Calculated properties

Calculations on the aqueous equilibrium [Co(H2O)6]³⁺ + C2H3N3 ⇌ [Co(C2H3N3)(H2O)5]³⁺ + H2O (ligand, in any protonation state: 1,2,4-triazole) with r2SCAN-D4/SMD//B3LYP-D4 with no outer waters (remark: the same calculation in ωB97M-V/SMD missed its lab check; the method's mean absolute error on like measurements is 8.8 log units) yield a log10 K_assoc at T = 25 °C of 7.9.
Calculations on the aqueous equilibrium [Au(H2O)2]⁺ + C3H4N2 ⇌ [Au(C3H4N2)(H2O)]⁺ + H2O (ligand, in any protonation state: imidazole) with LC-ωPBE-D3(BJ)/SMD//B3LYP-D4 with no outer waters (remark: the same calculation in ωB97M-V/SMD missed its lab check; the method's mean absolute error on like measurements is 8.8 log units) yield a log10 K_assoc at T = 25 °C of 14.7.
Calculations on the aqueous-phase conversion of [Bi(H2O)8]³⁺ to [Bi(C6H4O2)(H2O)3]⁺ by uptake of C6H4O2²⁻ and loss of 5 H2O (ligand, in any protonation state: catecholate) with ωB97M-V/C-PCM//B3LYP-D4 with no outer waters (remark: the same calculation in ωB97M-V/SMD missed its lab check) yield a log10 K_assoc at T = 25 °C of 56.4.
With ωB97M-V/SMD//B3LYP-D4 with 12 explicit outer waters, we obtain for the anation of aqueous [TiCl2(H2O)4]²⁺ by Cl⁻ yielding [TiCl3(H2O)3]⁺ + H2O (remark: this method missed its lab check; the method's mean absolute error on like measurements is 1.8 log units) a log10 K_assoc at T = 25 °C of 2.1 and a ΔrG° at 25 °C of -12.0 kJ mol⁻¹.
With ωB97M-V/SMD//B3LYP-D4 with no outer waters, we obtain for the aqueous equilibrium [Cu(H2O)4]⁺ + C7H6N2 ⇌ [Cu(C7H6N2)(H2O)2]⁺ + 2 H2O (ligand, in any protonation state: benzimidazole) (remark: this method missed its lab check; the method's mean absolute error on like measurements is 8.1 log units) a log10 K_assoc at T = 25 °C of 6.9 and a ΔrG° at 25 °C of -39.3 kJ mol⁻¹.
Calculations on the reaction [Co(H2O)6]²⁺ + CH4N2S ⇌ [Co(CH4N2S)(H2O)5]²⁺ + H2O in aqueous solution (ligand, in any protonation state: thiourea) with LC-ωPBE-D3(BJ)/SMD//B3LYP-D4 with no outer waters (remark: the same calculation in ωB97M-V/SMD missed its lab check; the method's mean absolute error on like measurements is 8.8 log units) yield a log10 K_assoc at T = 25 °C of 1.6.
With ωB97M-V/C-PCM//B3LYP-D4 with no outer waters, we obtain for the formation of [CoCl(H2O)5]²⁺ from [Co(H2O)6]³⁺ and Cl⁻ in aqueous solution with release of H2O (remark: the same calculation in ωB97M-V/SMD missed its lab check) a log10 K_assoc at T = 25 °C of 19.1.
Calculations on the aqueous-phase ligand exchange equilibrium [Mo(H2O)6]³⁺ + NH2OH ⇄ [Mo(NH2OH)(H2O)5]³⁺ + H2O (ligand, in any protonation state: hydroxylamine) with PBE0-D3(BJ)/SMD//B3LYP-D4 with no outer waters (remark: the same calculation in ωB97M-V/SMD missed its lab check; the method's mean absolute error on like measurements is 8.8 log units) yield a log10 K_assoc at T = 25 °C of 7.4.
With r2SCAN-D4/SMD//B3LYP-D4 with 12 explicit outer waters, we obtain for the aqueous equilibrium [Au(H2O)2]⁺ + C6H4N3⁻ ⇌ [Au(C6H4N3)(H2O)] + H2O (ligand, in any protonation state: benzotriazole) (remark: the same calculation in ωB97M-V/SMD missed its lab check; the method's mean absolute error on like measurements is 1.9 log units) a log10 K_assoc at T = 25 °C of 13.7.
Calculations on the formation of [Cd(C6H4N3)(H2O)5]⁺ from [Cd(H2O)7]²⁺ and C6H4N3⁻ with release of 2 H2O in aqueous solution (ligand, in any protonation state: benzotriazole) with LC-ωPBE-D3(BJ)/SMD//B3LYP-D4 with no outer waters (remark: the same calculation in ωB97M-V/SMD missed its lab check; the method's mean absolute error on like measurements is 8.8 log units) yield a log10 K_assoc at T = 25 °C of 10.4.
Calculations on the aqueous equilibrium [Co(NH3)(H2O)5]³⁺ + NH3 ⇌ [Co(NH3)2(H2O)4]³⁺ + H2O with LC-ωPBE-D3(BJ)/SMD//B3LYP-D4 with no outer waters (remark: the same calculation in ωB97M-V/SMD missed its lab check; the method's mean absolute error on like measurements is 8.8 log units) yield a log10 K_assoc at T = 25 °C of 12.7.
Calculations on the aqueous equilibrium [Ru(H2O)6]³⁺ + C2H6O7P2²⁻ ⇌ [Ru(C2H6O7P2)(H2O)4]⁺ + 2 H2O (ligand, in any protonation state: 1-hydroxyethane-1,1-diphosphonate) with PBE0-D3(BJ)/SMD//B3LYP-D4 with no outer waters (remark: the same calculation in ωB97M-V/SMD missed its lab check; the method's mean absolute error on like measurements is 8.8 log units) yield a log10 K_assoc at T = 25 °C of 27.6.
With ωB97M-V/C-PCM//B3LYP-D4 with no outer waters, we obtain for the reaction of [Al(C2H3O2)(H2O)5]²⁺ with C2H3O2⁻ in water to give [Al(C2H3O2)2(H2O)4]⁺ and H2O (ligand, in any protonation state: acetate) (remark: the same calculation in ωB97M-V/SMD missed its lab check) a log10 K_assoc at T = 25 °C of 18.0.
Calculations on the stepwise complex formation [BiF4(H2O)]⁻ + F⁻ ⇌ [BiF5]²⁻ + H2O in water with PBE0-D3(BJ)/SMD//B3LYP-D4 with no outer waters (remark: the same calculation in ωB97M-V/SMD missed its lab check; the method's mean absolute error on like measurements is 8.8 log units) yield a log10 K_assoc at T = 25 °C of 8.5.
Calculations on the displacement of H2O from neutral [GaF3(H2O)3] by F⁻ in water to give the [GaF4(H2O)2]⁻ anion with PBE0-D3(BJ)/SMD//B3LYP-D4 with no outer waters (remark: the same calculation in ωB97M-V/SMD missed its lab check; the method's mean absolute error on like measurements is 8.8 log units) yield a log10 K_assoc at T = 25 °C of 14.5.
With DLPNO-CCSD(T)/CBS//B3LYP-D4 plus ωB97M-V/SMD solvation with no outer waters, we obtain for the reaction between neutral NH2OH and the [Ag(NH2OH)(H2O)3]⁺ cation in water that yields [Ag(NH2OH)2(H2O)]⁺ and releases 2 H2O (ligand, in any protonation state: hydroxylamine) (remark: the same calculation in ωB97M-V/SMD missed its lab check; the method's mean absolute error on like measurements is 9.5 log units) a log10 K_assoc at T = 25 °C of 4.9.